Cu_i migration along the (11-22) twin boundary of WC-structure TaN
functional: GGA-PBEsol
remark: not checked against measurements; a path might leave an antisite behind
minimum migration barrier over directions, relative to the bulk value: -3.69 eV
migration barrier in the easiest direction minus the bulk's, plus the segregation energy: -11.20 eV